Relaxed structures from a DFT study of a neutral N atom on Si's site in clean Si(001)-2×1, strained by +1.5% in its plane

They can include metastable forms and reference structures, such as a clean host or a free molecule. Learned potentials proposed many of the starting structures, and made any amorphous part.

A slab (H32NSi223, net moment 1 μB), relaxed in r2SCAN+rVV10 with the first 64 atoms held:
256
Lattice="15.6054 0 0 0 15.6054 0 0 0 30" pbc="T T F"
H 1.144 1.951 6
H 2.758 1.951 6
H 5.045 1.951 6
H 6.659 1.951 6
H 8.946 1.951 6
H 10.56 1.951 6
H 12.848 1.951 6
H 14.462 1.951 6
H 1.144 5.852 6
H 2.758 5.852 6
H 5.045 5.852 6
H 6.659 5.852 6
H 8.946 5.852 6
H 10.56 5.852 6
H 12.848 5.852 6
H 14.462 5.852 6
H 1.144 9.753 6
H 2.758 9.753 6
H 5.045 9.753 6
H 6.659 9.753 6
H 8.946 9.753 6
H 10.56 9.753 6
H 12.848 9.753 6
H 14.462 9.753 6
H 1.144 13.655 6
H 2.758 13.655 6
H 5.045 13.655 6
H 6.659 13.655 6
H 8.946 13.655 6
H 10.56 13.655 6
H 12.848 13.655 6
H 14.462 13.655 6
Si 0 1.951 6.955
Si 3.901 1.951 6.955
Si 7.803 1.951 6.955
Si 11.704 1.951 6.955
Si 0 5.852 6.955
Si 3.901 5.852 6.955
Si 7.803 5.852 6.955
Si 11.704 5.852 6.955
Si 0 9.753 6.955
Si 3.901 9.753 6.955
Si 7.803 9.753 6.955
Si 11.704 9.753 6.955
Si 0 13.655 6.955
Si 3.901 13.655 6.955
Si 7.803 13.655 6.955
Si 11.704 13.655 6.955
Si 0 0 8.3
Si 3.901 0 8.3
Si 7.803 0 8.3
Si 11.704 0 8.3
Si 0 3.901 8.3
Si 3.901 3.901 8.3
Si 7.803 3.901 8.3
Si 11.704 3.901 8.3
Si 0 7.803 8.3
Si 3.901 7.803 8.3
Si 7.803 7.803 8.3
Si 11.704 7.803 8.3
Si 0 11.704 8.3
Si 3.901 11.704 8.3
Si 7.803 11.704 8.3
Si 11.704 11.704 8.3
Si 1.951 0 9.636
Si 5.852 0 9.646
Si 9.754 0 9.638
Si 13.655 0 9.645
Si 1.95 3.901 9.638
Si 5.852 3.901 9.647
Si 9.753 3.901 9.639
Si 13.655 3.9 9.647
Si 1.951 7.803 9.639
Si 5.852 7.803 9.647
Si 9.754 7.803 9.639
Si 13.655 7.803 9.647
Si 1.95 11.705 9.638
Si 5.852 11.705 9.647
Si 9.753 11.705 9.639
Si 13.655 11.705 9.647
Si 1.951 1.948 10.976
Si 5.851 1.949 10.993
Si 9.753 1.949 10.979
Si 13.656 1.948 10.993
Si 1.95 5.851 10.978
Si 5.851 5.851 10.993
Si 9.753 5.851 10.979
Si 13.655 5.851 10.993
Si 1.95 9.754 10.978
Si 5.851 9.754 10.993
Si 9.753 9.754 10.979
Si 13.655 9.754 10.993
Si 1.951 13.657 10.976
Si 5.851 13.656 10.993
Si 9.753 13.656 10.979
Si 13.656 13.658 10.993
Si 0.011 1.945 12.328
Si 3.891 1.948 12.329
Si 7.81 1.947 12.329
Si 11.696 1.948 12.328
Si 0.009 5.849 12.33
Si 3.891 5.85 12.33
Si 7.811 5.851 12.329
Si 11.696 5.85 12.329
Si 0.009 9.755 12.33
Si 3.891 9.755 12.33
Si 7.811 9.754 12.329
Si 11.696 9.756 12.329
Si 0.012 13.66 12.329
Si 3.891 13.658 12.329
Si 7.811 13.658 12.329
Si 11.696 13.658 12.329
Si 0.017 0 13.682
Si 3.883 0 13.678
Si 7.81 0 13.678
Si 11.689 0 13.676
Si 0.017 3.893 13.669
Si 3.889 3.897 13.672
Si 7.817 3.897 13.67
Si 11.696 3.898 13.672
Si 0.011 7.802 13.672
Si 3.883 7.803 13.671
Si 7.811 7.802 13.671
Si 11.689 7.803 13.67
Si 0.017 11.711 13.669
Si 3.889 11.709 13.672
Si 7.818 11.708 13.67
Si 11.696 11.708 13.672
Si 5.844 0 14.995
Si 9.749 0 15.048
Si 13.654 0 14.991
Si 1.952 3.893 15.045
Si 5.854 3.895 14.984
Si 9.757 3.895 15.04
Si 13.663 3.891 14.985
Si 1.946 7.803 15.046
Si 5.845 7.803 14.986
Si 9.75 7.803 15.039
Si 13.651 7.803 14.985
Si 1.952 11.712 15.045
Si 5.854 11.711 14.984
Si 9.757 11.71 15.04
Si 13.663 11.714 14.985
Si 1.953 0 15.064
Si 13.656 1.945 16.328
Si 5.849 1.951 16.327
Si 5.846 5.845 16.31
Si 13.661 5.844 16.308
Si 5.846 9.76 16.31
Si 13.661 9.761 16.308
Si 5.849 13.655 16.327
Si 13.657 13.66 16.328
Si 9.752 1.95 16.405
Si 1.956 1.954 16.421
Si 1.946 5.844 16.394
Si 9.753 5.847 16.388
Si 1.946 9.761 16.394
Si 9.753 9.758 16.388
Si 1.956 13.651 16.421
Si 9.752 13.656 16.405
Si 7.757 1.948 17.709
Si 11.746 1.941 17.711
Si 15.561 1.95 17.718
Si 3.954 1.96 17.731
Si 3.937 5.841 17.692
Si 7.757 5.844 17.685
Si 11.752 5.837 17.682
Si 15.562 5.849 17.702
Si 3.937 9.763 17.692
Si 7.757 9.762 17.685
Si 11.752 9.767 17.682
Si 15.562 9.757 17.702
Si 3.954 13.645 17.73
Si 7.758 13.659 17.709
Si 11.746 13.663 17.71
Si 15.562 13.656 17.718
Si 7.721 3.903 19.045
Si 11.743 3.895 19.044
Si 3.962 7.802 19.005
Si 7.756 7.803 19.003
Si 11.805 7.802 18.987
Si 15.574 7.803 19.042
Si 7.721 11.703 19.044
Si 11.743 11.71 19.044
Si 3.99 0 19.063
Si 7.765 0 19.06
Si 11.769 -0.001 19.071
Si 15.563 0 19.068
Si 3.955 3.92 19.08
Si 15.52 3.906 19.056
Si 3.955 11.686 19.079
Si 15.52 11.7 19.056
Si 9.797 7.802 20.164
Si 1.983 0 20.273
Si 9.764 -0.001 20.301
Si 1.92 3.906 20.271
Si 9.725 3.867 20.255
Si 1.985 7.802 20.258
Si 1.92 11.699 20.271
Si 9.725 11.738 20.255
Si 5.85 7.803 20.449
Si 5.888 0 20.534
Si 13.669 0 20.535
Si 13.618 3.907 20.525
Si 13.675 7.803 20.485
Si 13.618 11.699 20.525
Si 5.858 3.935 20.554
Si 5.857 11.67 20.554
Si 9.756 5.856 21.461
Si 9.756 9.749 21.46
Si 1.948 1.954 21.583
Si 9.733 1.952 21.615
Si 1.954 5.857 21.582
Si 1.954 9.748 21.581
Si 1.948 13.652 21.583
Si 9.733 13.653 21.615
Si 5.856 1.965 21.921
Si 13.64 1.958 21.926
Si 5.886 5.937 21.921
Si 13.644 5.88 21.899
Si 5.886 9.669 21.92
Si 13.644 9.726 21.899
Si 5.857 13.64 21.921
Si 13.64 13.648 21.927
Si 11.522 5.913 23.048
Si 8.044 6.146 23.02
Si 8.045 9.46 23.021
Si 11.521 9.694 23.048
Si 3.777 1.856 23.118
Si 11.562 1.86 23.147
Si 0.119 2.057 23.123
Si 0.115 5.758 23.117
Si 3.792 5.977 23.122
Si 3.791 9.63 23.121
Si 0.115 9.846 23.116
Si 0.119 13.547 23.124
Si 11.562 13.745 23.147
Si 3.778 13.751 23.119
Si 7.909 2.119 23.155
Si 7.908 13.483 23.156
N 8.622 7.803 23.557
Si 0.996 -0.001 23.848
Si 2.914 3.919 23.842
Si 10.665 3.91 23.835
Si 2.914 11.689 23.841
Si 10.661 11.697 23.835
Si 0.996 7.802 23.854
Si 8.761 15.604 23.884
Si 10.373 7.804 23.987
Si 8.463 4.134 24.378
Si 8.46 11.47 24.384
Si 3.222 0.001 24.523
Si 10.984 0 24.512
Si 0.684 3.911 24.525
Si 3.218 7.804 24.55
Si 0.685 11.693 24.525

A slab (H32NSi223, net moment 1 μB), relaxed in r2SCAN+rVV10 with the first 64 atoms held:
256
Lattice="15.6054 0 0 0 15.6054 0 0 0 30" pbc="T T F"
H 1.144 1.951 6
H 2.758 1.951 6
H 5.045 1.951 6
H 6.659 1.951 6
H 8.946 1.951 6
H 10.56 1.951 6
H 12.848 1.951 6
H 14.462 1.951 6
H 1.144 5.852 6
H 2.758 5.852 6
H 5.045 5.852 6
H 6.659 5.852 6
H 8.946 5.852 6
H 10.56 5.852 6
H 12.848 5.852 6
H 14.462 5.852 6
H 1.144 9.753 6
H 2.758 9.753 6
H 5.045 9.753 6
H 6.659 9.753 6
H 8.946 9.753 6
H 10.56 9.753 6
H 12.848 9.753 6
H 14.462 9.753 6
H 1.144 13.655 6
H 2.758 13.655 6
H 5.045 13.655 6
H 6.659 13.655 6
H 8.946 13.655 6
H 10.56 13.655 6
H 12.848 13.655 6
H 14.462 13.655 6
Si 0 1.951 6.955
Si 3.901 1.951 6.955
Si 7.803 1.951 6.955
Si 11.704 1.951 6.955
Si 0 5.852 6.955
Si 3.901 5.852 6.955
Si 7.803 5.852 6.955
Si 11.704 5.852 6.955
Si 0 9.753 6.955
Si 3.901 9.753 6.955
Si 7.803 9.753 6.955
Si 11.704 9.753 6.955
Si 0 13.655 6.955
Si 3.901 13.655 6.955
Si 7.803 13.655 6.955
Si 11.704 13.655 6.955
Si 0 0 8.3
Si 3.901 0 8.3
Si 7.803 0 8.3
Si 11.704 0 8.3
Si 0 3.901 8.3
Si 3.901 3.901 8.3
Si 7.803 3.901 8.3
Si 11.704 3.901 8.3
Si 0 7.803 8.3
Si 3.901 7.803 8.3
Si 7.803 7.803 8.3
Si 11.704 7.803 8.3
Si 0 11.704 8.3
Si 3.901 11.704 8.3
Si 7.803 11.704 8.3
Si 11.704 11.704 8.3
Si 1.951 0 9.637
Si 5.852 0 9.646
Si 9.753 0 9.638
Si 13.655 0 9.646
Si 1.951 3.901 9.638
Si 5.852 3.9 9.647
Si 9.754 3.901 9.639
Si 13.655 3.9 9.647
Si 1.95 7.803 9.639
Si 5.852 7.803 9.647
Si 9.753 7.803 9.639
Si 13.655 7.803 9.647
Si 1.951 11.705 9.638
Si 5.852 11.705 9.647
Si 9.754 11.705 9.639
Si 13.655 11.705 9.647
Si 1.951 1.949 10.976
Si 5.851 1.949 10.994
Si 9.753 1.949 10.979
Si 13.656 1.948 10.994
Si 1.95 5.851 10.978
Si 5.851 5.851 10.993
Si 9.754 5.851 10.979
Si 13.656 5.851 10.993
Si 1.95 9.754 10.978
Si 5.851 9.754 10.993
Si 9.754 9.754 10.979
Si 13.656 9.754 10.993
Si 1.951 13.656 10.976
Si 5.851 13.656 10.993
Si 9.753 13.656 10.979
Si 13.656 13.657 10.994
Si 0.012 1.946 12.329
Si 3.89 1.948 12.329
Si 7.81 1.948 12.329
Si 11.696 1.948 12.329
Si 0.01 5.849 12.33
Si 7.811 5.85 12.329
Si 3.891 5.851 12.329
Si 11.696 5.851 12.329
Si 0.01 9.756 12.33
Si 3.891 9.755 12.329
Si 7.811 9.755 12.329
Si 11.696 9.755 12.329
Si 0.012 13.659 12.329
Si 3.89 13.658 12.329
Si 7.81 13.657 12.329
Si 11.696 13.658 12.329
Si 0.023 0 13.681
Si 3.887 0 13.677
Si 7.817 0 13.676
Si 11.697 0 13.678
Si 0.011 3.895 13.672
Si 3.883 3.898 13.671
Si 7.81 3.898 13.672
Si 11.689 3.898 13.671
Si 0.017 7.802 13.671
Si 3.889 7.803 13.671
Si 7.818 7.802 13.669
Si 11.697 7.803 13.671
Si 0.011 11.71 13.672
Si 3.883 11.708 13.671
Si 7.81 11.707 13.672
Si 11.689 11.708 13.671
Si 5.851 0 14.989
Si 9.757 0 15.047
Si 13.664 0 14.993
Si 1.946 3.896 15.046
Si 5.844 3.895 14.986
Si 9.75 3.895 15.04
Si 13.653 3.893 14.985
Si 1.953 7.803 15.045
Si 5.854 7.803 14.982
Si 9.758 7.803 15.039
Si 13.662 7.803 14.987
Si 1.946 11.71 15.046
Si 5.844 11.71 14.987
Si 9.75 11.71 15.04
Si 13.652 11.712 14.985
Si 1.958 0 15.064
Si 5.847 1.947 16.324
Si 13.657 1.948 16.327
Si 5.846 5.85 16.31
Si 13.661 5.845 16.311
Si 5.846 9.756 16.309
Si 13.661 9.76 16.311
Si 5.847 13.659 16.325
Si 13.658 13.657 16.327
Si 9.753 1.95 16.405
Si 1.955 1.956 16.421
Si 1.947 5.847 16.397
Si 9.755 5.848 16.388
Si 1.947 9.758 16.397
Si 9.755 9.758 16.388
Si 1.955 13.649 16.421
Si 9.753 13.655 16.404
Si 7.755 1.942 17.705
Si 11.747 1.94 17.709
Si 3.953 1.956 17.728
Si 15.561 1.956 17.72
Si 3.939 5.848 17.695
Si 7.758 5.845 17.683
Si 11.752 5.84 17.685
Si 15.562 5.848 17.704
Si 3.939 9.757 17.695
Si 7.758 9.761 17.683
Si 11.752 9.765 17.685
Si 15.562 9.758 17.705
Si 3.952 13.649 17.728
Si 15.561 13.65 17.72
Si 7.755 13.664 17.705
Si 11.747 13.664 17.709
Si 7.756 3.899 19.034
Si 11.791 3.896 19.04
Si 3.916 7.802 19.024
Si 7.72 7.803 19.005
Si 11.761 7.802 19
Si 15.519 7.803 19.04
Si 7.756 11.707 19.034
Si 11.791 11.709 19.04
Si 3.945 0 19.071
Si 7.728 0 19.064
Si 11.728 0 19.071
Si 15.519 0 19.055
Si 3.999 3.919 19.067
Si 15.564 3.911 19.068
Si 3.999 11.686 19.067
Si 15.565 11.695 19.069
Si 9.773 3.849 20.23
Si 9.742 7.802 20.183
Si 9.773 11.755 20.23
Si 1.917 0.001 20.271
Si 9.717 0 20.31
Si 1.987 3.908 20.272
Si 1.912 7.803 20.261
Si 1.987 11.699 20.272
Si 5.838 -0.001 20.536
Si 13.624 0 20.525
Si 5.907 3.929 20.544
Si 13.668 3.912 20.536
Si 5.812 7.802 20.458
Si 13.62 7.802 20.499
Si 5.906 11.676 20.544
Si 13.668 11.693 20.537
Si 9.775 5.823 21.449
Si 9.775 9.781 21.449
Si 1.95 1.954 21.583
Si 9.74 1.955 21.612
Si 1.952 5.859 21.584
Si 1.953 9.748 21.584
Si 9.74 13.65 21.611
Si 1.949 13.653 21.583
Si 5.861 1.967 21.92
Si 13.644 1.953 21.918
Si 5.886 5.925 21.917
Si 13.626 5.883 21.922
Si 5.885 9.679 21.916
Si 13.626 9.722 21.923
Si 5.861 13.637 21.92
Si 13.644 13.652 21.918
Si 8.045 6.172 23.012
Si 8.045 9.432 23.012
Si 0.119 1.851 23.121
Si 7.923 1.946 23.143
Si 3.781 2.058 23.117
Si 11.571 2.058 23.128
Si 3.794 5.77 23.122
Si 11.496 5.772 23.081
Si 0.113 5.962 23.123
Si 0.112 9.642 23.124
Si 3.794 9.835 23.121
Si 11.496 9.834 23.081
Si 3.781 13.547 23.118
Si 11.571 13.549 23.128
Si 7.923 13.658 23.143
Si 0.119 13.752 23.121
N 8.693 7.802 23.565
Si 10.477 7.803 23.697
Si 2.908 -0.001 23.846
Si 10.703 0.001 23.835
Si 0.997 3.908 23.844
Si 0.997 11.695 23.845
Si 8.792 4.06 23.884
Si 2.889 7.802 23.86
Si 8.791 11.544 23.884
Si 0.682 -0.001 24.525
Si 8.49 -0.001 24.46
Si 3.227 3.911 24.521
Si 11.017 3.936 24.51
Si 0.664 7.802 24.548
Si 3.227 11.693 24.522
Si 11.017 11.67 24.51

A slab (H32NSi223, net moment 1 μB), relaxed in r2SCAN+rVV10 with the first 64 atoms held:
256
Lattice="15.6054 0 0 0 15.6054 0 0 0 30" pbc="T T F"
H 1.144 1.951 6
H 2.758 1.951 6
H 5.045 1.951 6
H 6.659 1.951 6
H 8.946 1.951 6
H 10.56 1.951 6
H 12.848 1.951 6
H 14.462 1.951 6
H 1.144 5.852 6
H 2.758 5.852 6
H 5.045 5.852 6
H 6.659 5.852 6
H 8.946 5.852 6
H 10.56 5.852 6
H 12.848 5.852 6
H 14.462 5.852 6
H 1.144 9.753 6
H 2.758 9.753 6
H 5.045 9.753 6
H 6.659 9.753 6
H 8.946 9.753 6
H 10.56 9.753 6
H 12.848 9.753 6
H 14.462 9.753 6
H 1.144 13.655 6
H 2.758 13.655 6
H 5.045 13.655 6
H 6.659 13.655 6
H 8.946 13.655 6
H 10.56 13.655 6
H 12.848 13.655 6
H 14.462 13.655 6
Si 0 1.951 6.955
Si 3.901 1.951 6.955
Si 7.803 1.951 6.955
Si 11.704 1.951 6.955
Si 0 5.852 6.955
Si 3.901 5.852 6.955
Si 7.803 5.852 6.955
Si 11.704 5.852 6.955
Si 0 9.753 6.955
Si 3.901 9.753 6.955
Si 7.803 9.753 6.955
Si 11.704 9.753 6.955
Si 0 13.655 6.955
Si 3.901 13.655 6.955
Si 7.803 13.655 6.955
Si 11.704 13.655 6.955
Si 0 0 8.3
Si 3.901 0 8.3
Si 7.803 0 8.3
Si 11.704 0 8.3
Si 0 3.901 8.3
Si 3.901 3.901 8.3
Si 7.803 3.901 8.3
Si 11.704 3.901 8.3
Si 0 7.803 8.3
Si 3.901 7.803 8.3
Si 7.803 7.803 8.3
Si 11.704 7.803 8.3
Si 0 11.704 8.3
Si 3.901 11.704 8.3
Si 7.803 11.704 8.3
Si 11.704 11.704 8.3
Si 1.948 -0.001 9.64
Si 5.852 -0.001 9.647
Si 9.754 -0.001 9.639
Si 13.656 -0.001 9.647
Si 1.95 3.902 9.639
Si 5.852 3.902 9.646
Si 9.754 3.902 9.638
Si 13.655 3.902 9.646
Si 1.949 7.804 9.639
Si 5.852 7.803 9.646
Si 9.754 7.803 9.638
Si 13.655 7.803 9.645
Si 1.95 11.704 9.639
Si 5.852 11.704 9.646
Si 9.754 11.704 9.638
Si 13.656 11.703 9.645
Si 1.948 1.951 10.979
Si 5.852 1.951 10.992
Si 9.755 1.951 10.977
Si 13.656 1.951 10.992
Si 1.948 5.854 10.98
Si 5.852 5.853 10.993
Si 9.755 5.853 10.978
Si 13.656 5.853 10.993
Si 1.947 9.754 10.979
Si 5.851 9.754 10.993
Si 9.755 9.754 10.978
Si 13.655 9.753 10.991
Si 1.945 13.653 10.981
Si 5.851 13.653 10.993
Si 9.756 13.653 10.98
Si 13.659 13.652 10.993
Si 0.007 1.952 12.333
Si 3.891 1.951 12.326
Si 7.813 1.95 12.326
Si 11.699 1.951 12.327
Si 0.007 5.854 12.334
Si 3.891 5.856 12.327
Si 7.813 5.853 12.327
Si 11.698 5.855 12.329
Si 0.005 9.753 12.332
Si 3.89 9.754 12.327
Si 7.813 9.754 12.326
Si 11.698 9.753 12.328
Si 0.006 13.647 12.34
Si 3.888 13.654 12.326
Si 7.813 13.651 12.327
Si 11.702 13.653 12.328
Si 0.011 -0.001 13.675
Si 3.888 0 13.668
Si 11.703 0 13.669
Si 0.006 3.904 13.679
Si 3.882 3.904 13.667
Si 7.814 3.901 13.669
Si 11.692 3.903 13.67
Si 0.014 7.806 13.679
Si 3.891 7.806 13.672
Si 7.822 7.805 13.67
Si 11.699 7.805 13.674
Si 0.003 11.693 13.69
Si 3.879 11.704 13.67
Si 7.813 11.701 13.674
Si 11.694 11.702 13.672
Si 7.822 15.603 13.666
Si 13.659 0.005 14.999
Si 1.948 3.905 15.045
Si 5.846 3.903 14.978
Si 9.754 3.903 15.037
Si 13.647 3.908 14.998
Si 1.955 7.806 15.047
Si 5.859 7.808 14.983
Si 9.762 7.807 15.041
Si 13.659 7.809 15
Si 5.841 11.703 14.981
Si 9.757 11.704 15.04
Si 13.641 11.696 15.012
Si 1.95 15.603 15.041
Si 5.856 15.601 14.975
Si 9.766 15.6 15.032
Si 1.947 11.69 15.054
Si 5.847 1.947 16.299
Si 13.653 1.96 16.334
Si 5.856 5.855 16.307
Si 13.653 5.861 16.332
Si 5.85 9.758 16.317
Si 5.848 13.652 16.309
Si 13.645 13.658 16.332
Si 9.764 1.945 16.381
Si 1.944 1.95 16.394
Si 1.954 5.857 16.401
Si 9.76 5.855 16.391
Si 1.965 9.74 16.425
Si 13.646 9.744 16.357
Si 9.764 9.758 16.398
Si 1.939 13.649 16.392
Si 9.759 13.655 16.394
Si 3.94 1.933 17.684
Si 7.767 1.935 17.66
Si 11.738 1.958 17.713
Si 15.566 1.965 17.716
Si 3.953 5.853 17.696
Si 7.766 5.857 17.684
Si 11.74 5.866 17.714
Si 15.569 5.859 17.708
Si 3.967 9.721 17.738
Si 11.728 9.743 17.747
Si 7.767 9.779 17.68
Si 15.573 9.753 17.723
Si 3.933 13.633 17.681
Si 7.763 13.651 17.685
Si 11.737 13.664 17.721
Si 15.557 13.661 17.707
Si 15.502 0.01 19.049
Si 3.978 3.892 19.008
Si 7.782 3.88 18.991
Si 7.731 7.83 19.001
Si 3.994 11.695 19.043
Si 7.778 11.716 19.046
Si 3.906 15.578 19.016
Si 7.703 15.602 19.014
Si 11.718 0.017 19.068
Si 11.79 3.918 19.05
Si 15.58 3.92 19.067
Si 3.991 7.758 19.103
Si 11.709 7.785 19.109
Si 15.543 7.797 19.062
Si 11.782 11.714 19.069
Si 15.575 11.715 19.056
Si 9.774 3.954 20.244
Si 9.681 0.038 20.26
Si 2.007 3.905 20.265
Si 1.95 7.777 20.282
Si 9.656 7.839 20.311
Si 1.993 11.7 20.261
Si 9.78 11.749 20.29
Si 1.901 15.592 20.253
Si 5.891 3.847 20.426
Si 13.611 0.031 20.531
Si 13.68 3.926 20.521
Si 13.638 7.813 20.52
Si 5.893 11.688 20.505
Si 13.69 11.726 20.525
Si 5.792 15.551 20.455
Si 5.936 7.751 20.558
Si 1.932 1.941 21.555
Si 9.697 2.009 21.566
Si 2.061 5.836 21.616
Si 9.541 5.879 21.6
Si 1.984 9.744 21.567
Si 9.754 9.802 21.606
Si 1.948 13.648 21.58
Si 9.731 13.713 21.596
Si 5.784 1.896 21.798
Si 13.622 1.993 21.929
Si 6.233 5.709 21.856
Si 13.634 5.874 21.91
Si 5.899 9.746 21.906
Si 13.686 9.766 21.904
Si 5.849 13.64 21.897
Si 13.651 13.686 21.916
N 7.965 5.402 22.482
Si 7.785 1.845 23.049
Si 0.12 1.868 23.114
Si 3.765 2.024 23.073
Si 11.507 2.136 23.116
Si 4.021 5.71 23.127
Si 0.158 5.949 23.121
Si 11.472 5.863 23.067
Si 0.165 9.642 23.108
Si 3.817 9.835 23.09
Si 11.611 9.898 23.092
Si 3.782 13.532 23.115
Si 11.571 13.631 23.127
Si 0.123 13.762 23.129
Si 7.902 13.818 23.137
Si 7.947 9.723 23.152
Si 8.587 3.999 23.357
Si 10.659 0.076 23.84
Si 1.049 3.91 23.839
Si 3.028 7.74 23.812
Si 1.019 11.705 23.839
Si 8.835 11.776 23.815
Si 2.9 15.584 23.833
Si 10.711 7.903 23.905
Si 10.706 4.035 24.397
Si 0.677 0.013 24.528
Si 8.425 0.086 24.535
Si 3.291 3.877 24.501
Si 0.79 7.788 24.504
Si 8.454 7.827 24.534
Si 3.247 11.677 24.519
Si 11.052 11.754 24.505
